* SrV4O9 [P4/n], (100) surface, ending in O over VO: r²SCAN+U local magnetic moment of the topmost V atoms 0.67 μB
* SrBa5O6 [C2/m, no. 12], H interstitial defect, growth conditions most conducive to defect formation: r²SCAN with HSE06 band edges formation energy (charge +1, Fermi level at VBM) -1.27 eV, formation energy (charge -1, Fermi level at VBM) 4.23 eV
* α-Al2O3 [R-3c, no. 167], H interstitial defect neighboring a Cl-on-O substitution: HSE06 μ_spin(q = +2) 0 μB, μ_spin(q = 0) 0 μB
* ferroelectric orthorhombic HfO2, Hf vacancy neighboring a Si-on-Hf substitution: HSE06 (remark: the host may rearrange around Si_Hf–v_Hf(0)) metastable ε(0/−) − Ev 1.79 eV, metastable Ec − ε(0/−) 4.30 eV
* ordered In0.5Ga1.5O3 [Cm, no. 8], native Ga interstitial, growth conditions most conducive to defect formation: r²SCAN with HSE06 band edges (remark: further charges may be stable; The perfect crystal gains by a distortion that a defect or a carrier set off in another calculation, so it is probably unstable at 0 K, and these numbers are for the undistorted form) formation energy with the Fermi level at midgap -2.54 eV
* alpha-RuP4 [P2_1/c, no. 14], (001) slab, terminated by 2 P, with P beneath, from the bulk band edges: r2SCAN E_vac − E_VBM 5.61 eV
* delta-GeS2, (101) slab, S-terminated, with S and Ge beneath: r²SCAN+rVV10 perpendicular relaxation of the outermost sulfur atoms away from the slab's central plane -0.31 angstrom
* tetragonal scheelite BiVO4 [I41/a], V vacancy: r²SCAN with HSE06 band edges ε(−/5−) − Ev 1.47 eV, Ec − ε(−/5−) 1.81 eV
* ordered Ga1.5Al0.5O3 [R-3, no. 148], native Al interstitial, growth conditions most conducive to defect formation: r²SCAN with HSE06 band edges (remark: further charges may be stable) formation energy with the Fermi level at midgap 0.40 eV
* ErRh3Si2 [Imma], (011) surface, ending in half a plane of Rh over Er: r2SCAN perpendicular relaxation of the outermost rhodium atoms away from the slab's central plane -0.05 angstrom
* MoS2 [P6_3/mmc, no. 194], Cr diffusing interstitially, bulk 2H, charge state +1, unpaired electrons: 5: r2SCAN migration energy for two-dimensional diffusion in the (0 0 1) plane 0.71 eV
* Zn2GeSiP4 [I-4], As on Si's site: DD-RSH-CAM ε(+/0) − Ev 1.57 eV, Ec − ε(+/0) 0.38 eV, ε(0/−) − Ev 1.90 eV, Ec − ε(0/−) 0.05 eV
* SrNiF6 [R-3m], (10-10) surface, ending in F (out of 3 F) over 2 F (out of 3 F) and SrNi, from the bulk band edges: HSE06 E_vac − E_VBM 11.10 eV
* w-BN, B antisite on the N site: r²SCAN with HSE06 band edges unpaired electron count at charge +2 0.00, unpaired electron count at charge +1 1, unpaired electron count at charge 0 0.00, unpaired electron count at charge -1 1, unpaired electron count at charge -2 0.00
* Zr(AsO4)F [C2/m], (001) surface, ending in O over As, from the bulk band edges: r2SCAN E_vac − E_CBM 5.18 eV
* MnAl6 [Cmcm], dilute Mg solute: r2SCAN (remark: it replaces Al) solution enthalpy at the solid solubility limit 0.50 eV, solute misfit volume 7.7 Å³ per solute atom
* tetragonal PbO, F-on-O substitution, growth conditions most conducive to defect formation: r²SCAN+rVV10 with HSE06 band edges (remark: further charges may be stable) formation energy with the Fermi level at midgap -0.09 eV
* C18H6F6N2O4 [P2_1/c, no. 14], N vacancy, in equilibrium with the competing phases the host would decompose into: r²SCAN+rVV10 with HSE06 band edges formation energy (charge +1, Fermi level at VBM) 1.01 eV, formation energy (charge 0, Fermi level at VBM) 1.27 eV, formation energy (charge -1, Fermi level at VBM) 3.83 eV
* Zn2O5S [C2/m, no. 12], (20-1) slab, terminated by 2 O, with O beneath, from the bulk band edges: r2SCAN E_vac − E_VBM 7.81 eV
* AlCuTeO6 [P4_2nm, no. 102], (100) slab, terminated by 3 O, with CuAlTe, pattern: 1 of 2 that end so beneath: r2SCAN occupied surface-state level above the bulk VBM 0.24 eV, bulk CBM minus lowest unoccupied surface-state energy 0.19 eV, direction-averaged surface stress (tensile positive) 2.4 N/m
* TiHf2N2 [C2/m, no. 12], dilute Al impurity: r2SCAN (remark: it replaces Ti) solution enthalpy at the solid solubility limit 1.80 eV, solute misfit volume -2.3 Å³ per solute atom
* InGeTe3 [P-31m, no. 162], H interstitial defect: HSE06 (remark: further charges may be stable) ε(+/−) − Ev 0.95 eV, Ec − ε(+/−) 0.10 eV
* scheelite-type HfGeO4, native O interstitial, growth conditions most conducive to defect formation: r²SCAN with HSE06 band edges formation energy with the Fermi level at midgap 3.09 eV
* Pd5YAs [P4/mmm, no. 123], (001) slab, terminated by a half layer of As, with 2 Pd beneath: r2SCAN surface formation energy 1.15 J/m²